Computed values

| Formula | Case | Functional | Remark | l = 0 component of the spin population in the atom's PAW augmentation sphere [electrons] | p-electron spin moment of the atom within its PAW sphere [electrons] | d component of the site-projected spin magnetisation (PAW sphere) [electrons] |
|---|---|---|---|---|---|---|
| low-density a-InGaZnO$_4$ (ρ = 5.24 g/cm³) | In atom (neighbours O at 2.11, 2.12 and 2.20 Å; nearest metal Zn at 2.98 Å; 2.15 Å from the defect) with the most spin in its sphere at an O vacancy holding one H (charge 0; as H on metal; the missing O was bonded to 1 In and 2 Zn; nearest metals Zn at 1.6 Å, Zn at 2.0 Å, In at 2.1 Å, Zn at 3.8 Å and In at 4.0 Å) | HSE06 on r2SCAN geometries | a learned potential made the glass; it may ionize in a larger cell; this form is never the stable one in HSE06 | 0.246 | 0.063 | 0.001 |